{"formula": "Ir4SnSi3", "sg": "Pm", "xc": "DFT-r2SCAN", "unscreened plasma energy of free electrons [eV]": 4.38, "least unscreened plasma energy over polarisations [eV]": 2.41, "lowest plasmon [eV]": 21.29, "sunlight absorbed by an opaque piece [%]": 52, "daylight through a 10 nm film [%]": 31, "width of hyperbolic range [eV]": 0.23}
{"formula": "Pr₂MoC₂", "sg": "P4₂/mnm", "xc": "DFT-r2SCAN", "unscreened plasma energy of free electrons [eV]": 2.11, "least unscreened plasma energy over polarisations [eV]": 1.19, "lowest plasmon [eV]": 14.08, "sunlight absorbed by an opaque piece [%]": 48, "daylight through a 10 nm film [%]": 30, "width of hyperbolic range [eV]": 0.00}